Compound  Space group  System  Functional  E<sub>f</sub> [eV]
MgO<sub>3</sub>Sn<sub>2</sub>  P2<sub>1</sub>/m, No. 11  neutral magnesium vacancy defect, 24-atom cell, from the pure elements  SevenNet-l3i5+D3(BJ) (machine-learned potential)  3.5